Formula; Space group; Case; Theory; Remark; Result
the gas-phase reaction Co(tmeda)Cl2 → Co(CH3N(CH2)CH2CH2N(CH3)CH3)Cl + HCl; -; tmeda: tetramethylethylenediamine; RPBE//PBE0-D3(BJ); "not checked against measurements; a ground state's spin is unsure"; reaction enthalpy at 298 K 200.5 kJ/mol
a-WO3 surface (4.1 OH nm⁻²) representing the native oxide of tungsten; -; "reaction O-H* + Hf(NMe2)4 → O-Hf(NMe2)3* + HNMe2 (with further changes of bonds; Hf(NMe2)4 = tetrakis(dimethylamido)hafnium), 1.46 nm² surface unit cell"; r²SCAN+rVV10; "this method missed its lab check on barriers; from a constrained structure, not a true saddle; one patch of a glass that a learned potential made"; "activation barrier (from the adsorbed state) 0.55 eV; transition-state energy (relative to the separated reactants) -1.40 eV"
CaPtSi; P21/c; r2SCAN structure, axes b < a < c; LAK + Boltzmann transport with a constant mean free path; not checked against measurements; "transverse orbital magnetoresistance Δρ/ρ (averaged over three axes, with field times mean free path at 100 T nm) 1.3 %; transverse orbital magnetoresistance Δρ/ρ (averaged over three axes, with field times mean free path at 1000 T nm) 62 %; longitudinal orbital magnetoresistance Δρ/ρ (averaged over three axes, with field times mean free path at 100 T nm) 0.48 %; longitudinal orbital magnetoresistance Δρ/ρ (averaged over three axes, with field times mean free path at 1000 T nm) 13 %"
gas-phase dissociative ionization e⁻ + nPrOH → CH3CH2CHOH⁺ + H + 2 e⁻; -; parent molecule: 1-propanol; PBE0-D3(BJ)//ωB97X-D3(BJ); -; thermochemical threshold energy at 0 K 10.37 eV
Al(CH3CH(CH2)CH3)2* → Al(CH3CH(CH2)CH3)* + CH3CH(CH2)CH3* on the Al/Ir-terminated IrAl(110) surface; -; -; harmonic transition-state theory on RPBE//rev-vdW-DF2; -; "log10 of the forward rate constant in s⁻¹ (200 °C) 8.8; log10 of the forward rate constant in s⁻¹ (300 °C) 9.5; log10 of the forward rate constant in s⁻¹ (400 °C) 10.0; log10 of the backward rate constant in s⁻¹ (300 °C, per site at unit coverages) 3.6"
OH-containing amorphous SiO2 (OH/Si molar ratio 1/6, cell composition Si36O75H6); -; one H2 molecule, diffusion bottleneck of a single cell, in an Si11O11 ring, centered 2.32 Å from the closest atom of the guest-free glass, closest contact d(H–O) = 2.25 Å; r²SCAN+rVV10; "not checked against measurements; the glass is a bond-switching model"; "barrier to permeation (highest point of the easiest path through the glass, relative to the free gas) 0.23 eV; barrier to diffusion (highest point of the easiest path through the glass, relative to the lowest site) 0.36 eV; zero-point correction to the barrier to permeation 0.09 eV"
monoclinic HfO2; P21/c; O-site P (P(O)), O site with 3 Hf ligands, mean bond length 2.08 Å, net spin moment 0 μB when the charge is +3 and 1 μB when it is +2, metastable geometry at charge +3; r²SCAN + one-dimensional multiphonon theory with HSE06 coupling; "it has rearranged away from the named sites; one charge is never the lowest (negative U); one vibration describes it poorly; the host also self-traps holes; the repulsion is overstated; such values missed their lab check badly, and real capture can be far faster"; direct multiphonon capture cross-section at 300 K (hole capture at charge +2) 1.4e-20 cm²
asymmetric 51.7° grain boundary (6 -8 5)/(2 0 -1) (Σ25) in fcc Cu; -; -; r2SCAN meta-GGA; -; radius of the largest interstitial hole, to the nearest nucleus 1.95 Å
clean Ru(0001) surface versus an a-HfO2 surface with 6.7 OH groups per nm²; -; "initial uptake of tricarbonyl(trimethylenemethane)ruthenium after the inhibitor butanal (100 Pa; a full layer wherever it stays), p_precursor = 10 Pa"; transition-state theory on r²SCAN+rVV10 (no better than guessing on published processes); "this method missed its lab check on sticking probabilities; first steps on ideal surfaces, not a film's selectivity; one patch of a glass that a learned potential made; the limits are for a further step that takes 1 s or no time; this approach missed its lab check on selectivity; uptake on HfO2 is rough; uptake on Ru(0001) may be too high"; "lower limit of log10 of the uptake rate on Ru(0001) over that on HfO2 (150 °C) -0.9; lower limit of log10 of the uptake rate on Ru(0001) over that on HfO2 (250 °C) -0.7; lower limit of log10 of the uptake rate on Ru(0001) over that on HfO2 (350 °C) -0.5; upper limit of log10 of the uptake rate on Ru(0001) over that on HfO2 (150 °C) 0.8; upper limit of log10 of the uptake rate on Ru(0001) over that on HfO2 (250 °C) 2.2; upper limit of log10 of the uptake rate on Ru(0001) over that on HfO2 (350 °C) 1.7"
pristine free-standing hexagonal SiO2 bilayer with one Ne atom on it; -; in its well within the opening; r²SCAN+rVV10; -; "distance from the sheet's mid-plane 0.00 Å; Bader charge of Ne -0.02 e; shortest distance from the guest Ne to the sheet's O 3.05 Å; shortest distance from the guest Ne to the sheet's Si 3.44 Å; widening of the opening (mean in-plane move of the nearest atoms away from the guest) 0.00 Å; largest displacement of an atom of the sheet 0.02 Å"
breaking of the W-O bond in a cluster model of WO3, WO2(OH)-OWO2OH, by HF with H3O⁺ participation in the aqueous phase; -; microsolvated by 3 additional H2O, c(preassociated etchant) = 1 mol/L, entering ligand first adds to the metal center; LC-ωPBE-D3(BJ)/SMD//B3LYP-D4; "this method missed its lab check; includes the metal's uptake of water; the metal may hold too few waters; forms with a further bridge, which can be much lower, were left out"; "Gibbs energy of the reactant complex relative to the separated reactants (25 °C) 15.2 kJ/mol; Gibbs energy of the first transition state relative to the separated reactants (W-F forms and H transfer, 25 °C) 23.0 kJ/mol; Gibbs energy of the first intermediate relative to the separated reactants (with the bond whole and a new group other than water on the metal, 25 °C) -54.3 kJ/mol; Gibbs energy of the second transition state relative to the separated reactants (H transfer, 25 °C) -40.5 kJ/mol; Gibbs energy of the second intermediate relative to the separated reactants (with the bond whole and a new group other than water on the metal, 25 °C) -40.3 kJ/mol; Gibbs energy of the third transition state relative to the separated reactants (W-O breaks, 25 °C) -4.0 kJ/mol"
SiHOCH3(ads) → CH3O(ads) + SiH(ads) on NbSi2(10-12) with Si termination; -; -; RPBE//rev-vdW-DF2; "not checked against measurements; the surface itself rearranges"; reaction energy (each species adsorbed separately) -0.38 eV
Si2 Ti1; Fddd; vacancy-mediated Co diffusion, occupying the Ti lattice site, associated with a missing Ti atom, lattice constants in the order c > b > a; optB86b-vdW on r²SCAN geometries; "the same calculation in r2SCAN missed its lab check; a structure wasn't relaxed in its final electronic state; an upper bound"; activation energy of diffusion at a fixed vacancy concentration 3.64 eV
orthorhombic Hf0.5Zr0.5O2 capacitor with W(001) electrodes and 6.0 excess oxygen atoms per nm²; -; "W atom (bonded to 1 O at 2.09 Å and 10 W at 2.73 to 3.23 Å; bonded to the added O; 3.1 Å into the electrode from the electrode's outer plane that the polarization points towards) at interstitial O (3.0 Å into the electrode from the electrode's outer plane that the polarization points towards) in a stack"; PBEsol ΔSCF on r²SCAN geometries; "atoms' shifts narrowly missed their lab check; one small model of the interface; the stack has a lower, rebuilt form"; "core-level W 4f binding-energy shift (relative to the same atom without the defect) 0.28 eV; initial-state part of the W 4f shift (relative to the same atom without the defect) 0.38 eV; final-state (screening) part of the W 4f shift (relative to the same atom without the defect) -0.10 eV"
hydroxylated α-cristobalite SiO2(101) with 4.9 single silanols per nm²; -; "reaction O-SiMe3* + Hf(NEtMe)4 → O-Hf(NEtMe)3* + SiMe3(NEtMe) (inhibitor's displacement; following O-H* + SiMe3(NMe2) → O-SiMe3* + HNMe2; the grafted Si is bonded to one O of the surface), surface cell area 1.63 nm²"; RPBE//r²SCAN+rVV10; "not checked against measurements; other bonds change too"; "reaction energy (from the separated reactants to the separated products) -0.96 eV; reaction energy (from the separated reactants to the adsorbed products, before desorption) 1.91 eV"
gaseous PMe2(NHtBu); -; name: (tert-butylamino)dimethylphosphine; binary-encounter-Bethe (BEB) theory on Hartree-Fock orbitals with an ωB97M-V threshold; not checked against measurements; "total electron-impact ionization cross section at 10 eV 0.410 Å²; total electron-impact ionization cross section at 12 eV 1.13 Å²; total electron-impact ionization cross section at 15 eV 2.81 Å²; total electron-impact ionization cross section at 20 eV 7.63 Å²; total electron-impact ionization cross section at 30 eV 14.8 Å²; total electron-impact ionization cross section at 50 eV 20.8 Å²"
aqueous [In(C6H8N3O2)(H2O)3]²⁺; -; "octahedral, singlet, ligand bound by 1 amine N, 1 carboxyl O and 1 ring N, protonated at ring N; ligand, in any protonation state: L-histidinate"; ωB97M-V/SMD//B3LYP-D4 with no outer waters; -; "Wiberg bond order from In to the ligand's carboxyl O 0.36; Wiberg bond order from In to the ligand's ring N 0.41; Wiberg bond order from In to the ligand's amine N 0.36; lowest Wiberg bond order from In to water 0.30; highest Wiberg bond order from In to water 0.31"
the reaction CCHCHCCHC* → CCHCHC* + CHC* on Rh(111) precovered with 6.0 O per nm²; -; 1.01 nm² cell; harmonic transition-state theory on optB88-vdW//rev-vdW-DF2; the same calculation in rev-vdW-DF2 missed its lab check on clean surfaces' barriers; "log10 of the forward rate constant in s⁻¹ (200 °C) -5.9; log10 of the forward rate constant in s⁻¹ (300 °C) -2.5; log10 of the forward rate constant in s⁻¹ (400 °C) -0.1; log10 of the backward rate constant in s⁻¹ (300 °C, per site at unit coverages) 5.3"
amorphous SiO2 with one added Rh atom; -; ensemble mean over amorphous models, lowest-energy site in each; DD-PBE0 on r²SCAN geometries; "not checked against measurements; a learned potential made the glass"; "transition level above valence band (+3/+2) 0.84 eV; transition level above valence band (+2/+1) 3.14 eV; transition level above valence band (+1/0) 6.81 eV; transition level above valence band (0/-1) 7.79 eV"
W; Im-3m; Cu impurity on the (110) surface, (5 4 -1) vicinal slab, no reconstruction, steps ∥ [1-11], terraces 11.6 Å across, 1 Cu/8.2 Å of step, Cu-for-W substitution at the step edge; DFT (PBEsol); -; "height above the unrelaxed step edge -0.21 Å; offset from the unrelaxed step edge towards the lower terrace -0.13 Å; shortest Cu-W distance 2.52 Å"
(2×1) Si(100) with H on every dimer atom, one each; -; etch step (*Si)2(*SiH)SiH + H2O(g) + H2O(g) → (*Si)2SiH(OH) + *SiH2 + H2O(g) (H2O breaking the Si-Si dimer bond, with a second H2O as the proton's relay), surface unit cell of 1.18 nm²; transition-state theory on HSE06-D3(BJ)//r²SCAN+rVV10; r2SCAN+rVV10 missed its lab check on barriers; "log10 of the rate constant of crossing the barrier in s⁻¹ (from the adsorbed state, 25 °C) -8.3; log10 of the rate constant of crossing the barrier in s⁻¹ (from the adsorbed state, 250 °C) -0.5; log10 of the rate constant of crossing the barrier in s⁻¹ (from the adsorbed state, 600 °C) 3.5"
Σ59 (553)[1-10] symmetric tilt grain boundary in fcc Ir; -; -; PBEsol with spin–orbit coupling + Landauer transport; the same calculation in r2SCAN missed its lab check; "specific resistance 0.592 fΩ m²; mean electron reflection probability 52.3 %; Landauer conductance per area 0.8837 ×10¹⁵ S/m²"
HfI2 → HfI + I (gas phase); -; -; CCSD(T)//ωB97X-D3(BJ); "not checked against measurements; includes a large, rough spin-orbit shift"; bond dissociation energy at 0 K 3.69 eV
the gas-phase dissociation ZnMe(NHtBu) → ZnMe + NHtBu; -; -; PBE0-D3(BJ)//ωB97X-D3(BJ); not checked against measurements; bond dissociation energy at 0 K 3.21 eV
gas-phase dissociation YH(OEt)2⁻ → Y(OEt)2⁻ + H; -; -; ωB97M-V//ωB97X-D3(BJ); not checked against measurements; dissociation energy at 0 K 2.66 eV
amorphous TiO2 with 4.1 OH per nm²; -; reaction OH* + Hacac → acac* + H2O (Hacac = acetylacetone (enol)), 1.46 nm² cell; rev-vdW-DF2//r²SCAN+rVV10; "not checked against measurements; one patch of a glass that a learned potential made"; "reaction energy (from the separated reactants to the adsorbed products) -1.07 eV; reaction energy (from the separated reactants to the separated products) 0.06 eV; reaction energy (from the separated reactants to the separated products, with the surface annealed) -0.35 eV; desorption energy of the gaseous product 1.12 eV"
bare RuAl(110) surface; -; "surface Ru atom (bonded to H, 6 Al and 4 Ru; level with the adsorbate-free surface's top heavy atom) beside reacted SiHCl3 (split into Cl2Si (on Ru), H (on Ru) and Cl (on Al and Ru)), adsorbate coverage of 1.00 per nm²"; r²SCAN on r²SCAN+rVV10 geometries; other products may be lower; "Bader charge of Ru (ground state) -1.62 e; Bader charge of Ru (with the core hole, counting its charge) -1.49 e"
clean W(110) surface versus an a-SiO2 surface with 4.1 OH groups per nm²; -; initial uptake of tricarbonyl(trimethylenemethane)ruthenium with no inhibitor, p_precursor = 10 Pa; transition-state theory on rev-vdW-DF2//r²SCAN+rVV10 (no better than guessing on published processes); "this method missed its lab check on sticking probabilities; first steps on ideal surfaces, not a film's selectivity; one patch of a glass that a learned potential made; the limits are for a further step that takes 1 s or no time; the reference surface relaxed to a lower form; the slab has a lower form; this approach missed its lab check on selectivity; uptake on W(110) may be too high"; "lower limit of log10 of the uptake rate on W(110) over that on SiO2 (250 °C) 7.9; lower limit of log10 of the uptake rate on W(110) over that on SiO2 (350 °C) 7.5; upper limit of log10 of the uptake rate on W(110) over that on SiO2 (250 °C) 10.3; upper limit of log10 of the uptake rate on W(110) over that on SiO2 (350 °C) 11.6"
gas-phase reaction HfCp2Cl2 + B(OH)(OSiH3)2 → Hf(OB(OSiH3)2)CpCl2 + CpH; -; "second reactant: a molecular model of boron's hydroxyl; surface modeled: silica"; PW6B95-D3(BJ)//ωB97X-D3(BJ); "not checked against measurements; part of the path wasn't followed, so the barrier may be higher"; activation enthalpy at 298 K (from separated reactants, singlet path) 76.5 kJ/mol
otherwise hydrogen-covered 4H-SiC(11-20); -; reaction Br* + H* → HBr(g) (recombinative desorption) at two bonded surface atoms (Si-Br and C-H), surface cell area 1.07 nm²; r²SCAN+rVV10; the saddle may be that of another motion; "Br-H distance at the transition state (a bond that the reaction forms) 1.42 Å; C-H distance at the transition state (a bond that the reaction breaks) 3.97 Å; Si-Br distance at the transition state (a bond that the reaction breaks) 3.04 Å; lower bound on the transition state's imaginary frequency 162 cm-1"
amorphous 3:1:2 indium-gallium-zinc oxide; -; Zn atom (bonded to 5 O at 1.90 to 2.35 Å), quenched structure 3, no defects; HSE06 on r²SCAN geometries; "such values missed their lab check; a learned potential made the glass"; quadrupole coupling C_Q of ⁶⁷Zn -28.6 MHz
the gas-phase dissociation RuO2(OH)2 → RuO(OH)2 + O; -; -; CCSD(T)//ωB97X-D3(BJ); "not checked against measurements; some of this molecule's thresholds have a large triples correction; a ground state's spin is unsure"; bond dissociation energy at 0 K 4.39 eV